Computed values

Q: What does r²SCAN+D3(BJ) give for a 2D slab of Ac2Br2Si (#164) (2-layer stack)?
A: The VBM depth below vacuum is 4.74 eV.

Task: estimate the HSE06 result for the IrNb2Si2 (100) surface (#127) (film thickness 12.2 Å).
Answer: VBM depth below vacuum 4.42 eV

Task: estimate the r2SCAN result for the AlBN2 (100) surface (#115) (film thickness 12.6 Å).
Answer: VBM depth below vacuum 5.76 eV

Q: What does r²SCAN+D3(BJ) give for a 2D slab of Se10Sn3Zr2 (#12) (2-layer stack)?
A: The VBM depth below vacuum is 6.20 eV.

Q: What does HISS+SOC give for the (100) surface of CdHg2SeTe2 (Imm2) (9.0 Å film)?
A: The VBM depth below vacuum is 5.68 eV.

Q: What does PBEsol+D3 give for the Cu2GeMgSe4 (100) surface (#121) (film thickness 8.6 Å)?
A: The VBM depth below vacuum is 5.17 eV.

Task: estimate the PBEsol result for the Ba2Li2S5Th (100) surface (#12) (film thickness 12.0 Å).
Answer: VBM depth below vacuum 4.85 eV

Q: What does vdW-DF3-opt1 give for the (11-20) surface of CsTlZn2Sb2 (P-3m1) (11.3 Å film)?
A: The VBM depth below vacuum is 3.75 eV.

Task: estimate the r²SCAN+rVV10 result for a 2D slab of SnTe (#62) (2-layer stack).
Answer: VBM depth below vacuum 4.18 eV

Task: estimate the PBEsol result for the (100) surface of SrV3O8 (C2/m) (4.3 Å film).
Answer: VBM depth below vacuum 5.63 eV

Task: estimate the HSEsol result for the (11-20) surface of CsAgSnCl6 (P312) (13.6 Å film).
Answer: VBM depth below vacuum 7.45 eV

Task: estimate the HSE12 result for the Cl5Cs2NbSe (100) surface (#107) (film thickness 7.3 Å).
Answer: VBM depth below vacuum 7.19 eV

Task: estimate the optB88-vdW result for the Al4AsPSb2 (11-20) surface (#156) (film thickness 8.3 Å).
Answer: VBM depth below vacuum 5.21 eV

Task: estimate the HSE06 result for a (010)-oriented film of O4SrW (thickness t ≈ 12 Å (ordered-cell indices)).
Answer: VBM depth below vacuum 7.98 eV

Task: estimate the LDA result for the (11-20) surface of Ga3AlP3Sb (R3m) (9.9 Å film).
Answer: VBM depth below vacuum 5.11 eV

Task: estimate the r²SCAN+D3(BJ)-ATM+SOC result for the (110) surface of Ba2AuP (Fm-3m) (11.0 Å film).
Answer: VBM depth below vacuum 2.92 eV